{"formula": "SiO₂", "sg": "P3₁21, trigonal", "case": "low-quartz structure, stretched by the same strain along both in-plane axes of (101̄0), thickness free to change", "xc": "DFT (PBEsol)", "mean in-plane true stress (at 14% biaxial strain) [GPa]": 21.9, "mean in-plane true stress (at 16% biaxial strain) [GPa]": 25.2, "mean in-plane true stress (at 18% biaxial strain) [GPa]": 28.2, "mean in-plane true stress (at 20% biaxial strain) [GPa]": 30.8, "mean in-plane true stress (at 22% biaxial strain) [GPa]": 32.5}
{"formula": "lithium niobium oxide (LiNbO₃)", "sg": "R3c, rhombohedral", "case": "structure type LiNbO₃, equal biaxial tensile strain parallel to (101̄0), stress-free along the normal", "xc": "r2SCAN meta-GGA", "mean in-plane true stress (at 0.8% biaxial strain) [GPa]": 1.94, "mean in-plane true stress (at 2% biaxial strain) [GPa]": 4.55, "mean in-plane true stress (at 4% biaxial strain) [GPa]": 8.12, "mean in-plane true stress (at 5% biaxial strain) [GPa]": 9.36, "mean in-plane true stress (at 6% biaxial strain) [GPa]": 10.1, "mean in-plane true stress (at 6.4% biaxial strain) [GPa]": 10.2}
{"formula": "Al", "sg": "Fm3̄m, cubic", "case": "under equibiaxial tensile strain in the (111) plane, relaxed along the normal", "xc": "DFT (PBEsol)", "mean in-plane true stress (at 12% biaxial strain) [GPa]": 6.87, "mean in-plane true stress (at 14% biaxial strain) [GPa]": 6.64}
{"formula": "HfO2", "sg": "P21/c", "case": "baddeleyite structure, axes a < b < c, β = 100°, in biaxial tension in (001), equal strains in the plane, free along its normal", "xc": "RPBE", "mean in-plane true stress (at 3.5% biaxial strain) [GPa]": 11.0, "mean in-plane true stress (at 3.8% biaxial strain) [GPa]": 11.1}
{"formula": "Ta", "sg": "Im-3m", "case": "in biaxial tension in (111), equal strains in the plane, free along its normal", "xc": "RPBE", "remark": "past the first instability in r2SCAN", "mean in-plane true stress (at 8% biaxial strain) [GPa]": 16.0, "mean in-plane true stress (at 10% biaxial strain) [GPa]": 19.7, "mean in-plane true stress (at 12% biaxial strain) [GPa]": 23.1, "mean in-plane true stress (at 14% biaxial strain) [GPa]": 26.1, "mean in-plane true stress (at 16% biaxial strain) [GPa]": 28.4, "mean in-plane true stress (at 18% biaxial strain) [GPa]": 30.1}
{"formula": "aluminum nitride (AlN)", "sg": "P6₃mc, hexagonal", "case": "wurtzite, equibiaxial tensile strain in the (112̄0) plane, out-of-plane stress relaxed", "xc": "r2SCAN meta-GGA", "mean in-plane true stress (at 12% biaxial strain) [GPa]": 38.9, "mean in-plane true stress (at 14% biaxial strain) [GPa]": 41.4, "mean in-plane true stress (at 16% biaxial strain) [GPa]": 42.4, "mean in-plane true stress (at 18% biaxial strain) [GPa]": 42.3, "mean in-plane true stress (at 20% biaxial strain) [GPa]": 21.4}
{"formula": "tungsten silicide (WSi₂)", "sg": "I4/mmm, tetragonal", "case": "C11b-type, under equal biaxial tensile strains in (001), zero stress normal to the plane", "xc": "r2SCAN meta-GGA", "mean in-plane true stress (at 12% biaxial strain) [GPa]": 36.6}
{"formula": "Cu", "sg": "Fm-3m", "case": "in biaxial tension in (111), equal strains in the plane, free along its normal", "xc": "r2SCAN meta-GGA", "mean in-plane true stress (at 0.8% biaxial strain) [GPa]": 2.37, "mean in-plane true stress (at 2% biaxial strain) [GPa]": 5.45, "mean in-plane true stress (at 4% biaxial strain) [GPa]": 9.40, "mean in-plane true stress (at 6% biaxial strain) [GPa]": 12.1, "mean in-plane true stress (at 8% biaxial strain) [GPa]": 14.0, "mean in-plane true stress (at 10% biaxial strain) [GPa]": 15.2}